First-principles data

We ran DFT (r2SCAN) on Ca3La3Os2O12 (P1) and found that its bulk elastic modulus is 147 GPa. Experiment gives CdSiP2 (chalcopyrite, I-42d) a bulk modulus of 97 GPa. We ran DFT (r2SCAN) on cadmium silicon phosphide (CdSiP₂) (Pna2₁) and found that its bulk elastic modulus is 82 GPa. When Se₄TaW (P2/m) is calculated with r²SCAN+D4, the bulk elastic modulus is 40 GPa. When Bi₁₁CGdO₃₀S₅ (P1) is calculated with DFT (r2SCAN), the bulk elastic modulus is 57 GPa. When LiCuSiS3 (P21) is calculated with r²SCAN+rVV10, the bulk elastic modulus is 61 GPa. We ran DFT (r2SCAN) on N₂TiZr (P6₃/mmc) and found that its bulk elastic modulus is 275 GPa. When TcV₂ (I4/mmm) is calculated with DFT (r2SCAN), the bulk elastic modulus is 246 GPa. When Hf₂O₃Te (Pcca) is calculated with r²SCAN+rVV10, the bulk elastic modulus is 77 GPa.